Simulation summary

formula & space group & case & theory & remark & result \\
\hline
triclinic ordered Hf0.5Ti0.5Te2 & P-1 & - & r²SCAN & - & density of states within about 0.4 eV of the Fermi level 0.382 states/eV per atom \\
orthorhombic Cr3Co13 & Amm2 & - & GGA-PBEsol & doubtful & density of states within about 0.4 eV of the Fermi level 1.436 states/eV per atom; spin polarisation near the Fermi level -17.21 %; largest spin moment on one atom 1.414 μB \\
Hf6C2B & P-31c & - & MS0 & - & density of states within about 0.4 eV of the Fermi level 0.700 states/eV per atom \\
tetragonal UPdSb2 & P4/nmm & ε_biax = +3% in the (001) plane & LDA & - & density of states within about 0.4 eV of the Fermi level 1.928 states/eV per atom; largest spin moment on one atom 1.800 μB \\
monoclinic Fe7Si2O12 & C2/c & - & GGA-PBEsol & - & density of states within about 0.4 eV of the Fermi level 0.533 states/eV per atom; largest spin moment on one atom 3.635 μB \\
trigonal Ge3Si2C & P3m1 & - & LDA & - & density of states within about 0.4 eV of the Fermi level 0.148 states/eV per atom \\
monoclinic Fe3Ir2Pt4Ni3 & P2/m & in the Fe3Co2Pt4Ni3 lattice & HSE06 & - & density of states within about 0.4 eV of the Fermi level 0.267 states/eV per atom; spin polarisation near the Fermi level -9.43 %; largest spin moment on one atom 3.614 μB \\
Zr5Ga6 & Cmmm & - & GGA-PBEsol & - & density of states within about 0.4 eV of the Fermi level 0.585 states/eV per atom \\
delta-dinickel silicide & - & uniaxial strain ∥ [010]: -1% & r²SCAN & - & density of states within about 0.4 eV of the Fermi level 0.386 states/eV per atom; energy relative to the unstrained cell 0.691 meV/atom; uniaxial stress, positive in tension -2.448 GPa \\
tetragonal SrMg2Ir4Si4 & I-42m & uniaxial strain ∥ [100]: -1% & mTASK & - & density of states within about 0.4 eV of the Fermi level 0.342 states/eV per atom \\
orthorhombic ZrCoGe & Pnma & uniaxial strain ∥ [010]: -2% & GGA-PBEsol & - & density of states within about 0.4 eV of the Fermi level 0.719 states/eV per atom; energy relative to the unstrained cell 3.447 meV/atom; uniaxial stress, positive in tension -3.664 GPa \\
orthorhombic ZrNb3Pt8 & Immm & - & GGA-PBEsol & - & density of states within about 0.4 eV of the Fermi level 0.424 states/eV per atom; shear modulus (Hill average) 75.89 GPa; Young's modulus (Hill average) 206.5 GPa; Poisson's ratio (Hill average) 0.361; longitudinal speed of sound in a polycrystal 4.599 km/s; transverse speed of sound in a polycrystal 2.147 km/s \\